First-principles data

BT4 (BaTi₄O₉) [Pmmn, orthorhombic] / HSEsol / calculated band gap 4.51 eV; vs measured: band gap 3.7 eV